HISS run on carbon dangling bond (three silicon neighbors) with added hydrogen near the interface between SiO2 and the polar faces of 4H-SiC (model 3), 0.9 Å deep in 4H-SiC, interface 2, C-face (000-1) 4H-SiC/SiO2 (remark: one site in one model; a lower structure may be missing; the same calculation in HSE06 missed its lab check) finished: ΔE_rxn of passivation by atom exchange with molecular H2 (< 0 if exothermic, mid-gap Fermi level in 4H-SiC) = -2.23 eV
HSE06 run on C_O+H near the a-SiO2/a-InGaZnO4 interface (model 2), in the amorphous InGaZnO4, 1.9 Å away from interface 1 (remark: one site in one model; includes a wider rearrangement of the stack; an unsure charge correction; the passivant doesn't stay bonded at the defect; its depth differs with its charge; not checked against measurements) finished: defect passivation energy, H2 molecule reference, mid-gap Fermi level of amorphous InGaZnO4 (negative = energy released) = -1.95 eV
HISS run on Si dangling bond (backed by one Ge, one O and one Si) with added H near the interface of SiO2 on Si0.5Ge0.5(001) strained to Si, d_int = 0.7 Å (in Si0.5Ge0.5, from interface #2) (remark: one site in one model; a lower structure may be missing; the same calculation in HSE06 missed its lab check) finished: passivation reaction energy relative to H2 molecules, with the Fermi level at Si0.5Ge0.5 midgap (negative if exothermic) = -1.12 eV
HSE06 run on W on Ga's site with added H near the interface of amorphous HfO2 on amorphous InGaZnO4, 1.4 Å into the amorphous InGaZnO4 from interface 1 (remark: one site in one model; includes a wider rearrangement of the stack; an unsure charge correction; not checked against measurements) finished: defect passivation energy, H2 molecule reference, mid-gap Fermi level of amorphous InGaZnO4 (negative = energy released) = -2.04 eV
HSE06 run on C on N's site with added H near the interface of SiO2 on the polar faces of GaN, SiO2/GaN interface 1, gallium-polar (0001) orientation of the GaN, 3.9 Å into the GaN (remark: one site in one model; not checked against measurements) finished: passivation reaction energy relative to H2 molecules, with the Fermi level at GaN midgap (negative if exothermic) = -0.39 eV
r2SCAN run on near-interface P–H complex (P on the Si site) in SiO2/Si(001), z = 2.7 Å into Si, with z = 0 at interface 1 (remark: one site in one model; includes a wider rearrangement of the stack; not checked against measurements) finished: E(products) − E(reactants) for passivation by atom exchange with molecular H2, with εF at silicon midgap = -0.70 eV
HISS run on N dangling bond back-bonded to two Si with H added, near the interface of Si3N4 with the polar faces of Al0.25Ga0.75N, amorphous Si3N4 on Al0.25Ga0.75N(0001) (metal polarity), interface 1, 5.3 Å into the Si3N4 (remark: one site in one model; a lower structure may be missing; not checked against measurements) finished: passivation reaction energy relative to H2 molecules, with the Fermi level at Al0.25Ga0.75N midgap (negative if exothermic) = -2.16 eV
r2SCAN run on Si vacancy with added 2 H near the interface of pseudomorphic Si0.75Ge0.25 on Si(001), d_int = 3.4 Å (in Si0.75Ge0.25, from interface #1) (remark: one site in one model; not checked against measurements) finished: passivation reaction energy relative to H2 molecules, with the Fermi level at Si0.75Ge0.25 midgap (negative if exothermic) = -1.13 eV
HISS run on •N≡Si2Ga dangling bond with an added H, near the interface of Si3N4 on polar-face GaN, 1.3 Å into amorphous Si3N4 from interface 1 (Ga face, (0001), of GaN) (remark: one site in one model; a lower structure may be missing; not checked against measurements) finished: passivation reaction energy relative to H2 molecules, with the Fermi level at GaN midgap (negative if exothermic) = -1.75 eV
HSE06 run on Mg on Ga's site with added H near the interface of Al2O3 on GaN(0001), Al2O3/GaN interface 1, gallium-polar (0001) orientation of the GaN, 3.5 Å into the GaN (remark: one site in one model; its depth differs with its charge; not checked against measurements) finished: passivation reaction energy relative to H2 molecules, with the Fermi level at GaN midgap (negative if exothermic) = -0.61 eV